Computed values

* La6CuAu5 in Immm: r2SCAN total DOS at the Fermi energy calculated with SOC 0.79 per eV per atom